DFT results

LAK + Landauer transport gives a twin boundary on the (213̄3) plane of AlB₂-type TiB₂ (remark: the same calculation in r2SCAN missed its lab check on pure metals' clean boundaries) an AR of 4.41 fΩ m², a mean electron reflectance of 59.8 % and an area-normalized Landauer conductance of 0.1355 ×10¹⁵ S/m².

r²SCAN on HSE06 geometries predicts that lithium incorporated on the gallium sublattice (Li_Ga) in GaP (charge -1, spin 1/2, about C3v symmetry, nucleus: Ga with 4 P at 2.34 to 2.38 Å, 2.34 Å from the atom with the most spin, mean of 3 alike) has a N↑ − N↓ in the atom's Voronoi cell of 0.002 electrons.